Calculated properties

crystal  space group  case  functional  remark  isotropic ⁸⁹Y hyperfine coupling a [MHz]  axial ⁸⁹Y hyperfine coupling b (A∥ = a + 2b) [MHz]
cubic yttrium oxide  No. 206  Ca_Y–Hf_Y complex, charge -1, spin 1/2, on the Y site with 6 O at a mean 2.28 Å and the Y site with 6 O at a mean 2.28 Å, about C1 symmetry, nucleus: Y with 6 O at 2.27 to 2.35 Å, with the most spin  DD-PBE0 on HSE06 geometries  hardly checked against measurements for such a metal; the orbital term is left out, and may be large; the isotropic part lacks core polarization  -45.5  -2.12